DFT results

Within r2SCAN+U, KBa2CoO4(O2) (space group Ibam) is found to have a formation energy of -1.77 eV/atom.

Within r2SCAN+U, O8PtTi3 (space group P-421m) (temperature: 300) is found to have a κph ∥ c (300 K, BTE, r2SCAN with Hubbard U) of 3.60 W m-1 K-1.

Within r2SCAN+rVV10 with independent particles and HSE06's gap, at 589 nm, ordered In0.5Al0.5TeI0.5Br0.5 (space group P3m1) is found to have a birefringence Δn at 589 nm for a photon energy below the direct gap of 0.103 and a refractive index at 589 nm (for photon energies below the direct gap) of 2.59.

thallium niobate (space group Fd-3m) was studied in r2SCANh, where its calculated smallest direct gap equals 2.01 eV, its calculated band-gap energy (incl. SOC) equals 0.99 eV, its theoretical density equals 7.61 g/cm3 and its energy above the convex hull of competing phases equals 11 meV/atom.

ilmenite-type MgMnO3 (temperature: 300) was studied in Boltzmann equation in PET-OMat, on a structure that the potential relaxed and DFT didn't, where its phonon ⟨Γ/ω⟩ at 300 K (MLIP, BTE) equals 0.90 %, its relative weight of the Wigner coherence term in κ_lat at 300 K (BTE with an ML interatomic potential) equals 2.00 %, its four-phonon scattering fraction for heat-carrying phonons at 300 K (BTE, MLIP) equals 5.0 % and its phonon MFP at 50% of cumulative κL at 300 K from the Boltzmann transport equation with an MLIP equals 43.7 nm.

Within Boltzmann equation in r2SCAN+U, Cs5NiO6 (space group P1) (temperature: 300) is found to have an average frequency-normalised phonon broadening at 300 K from r2SCAN+U Boltzmann transport calculations of 6.97 % and a proportion of κ_lat due to intermode phonon tunnelling at 300 K (Boltzmann transport, r²SCAN+U) of 23.67 %.

Within DFT (r2SCAN), SrAl3 (space group R-3m) is found to have an atomic volume of 21.9 Å³/atom.

Within DFT (r2SCAN), AlBi3O6(110) (space group Cmc21) is found to have an IP of 5.55 eV.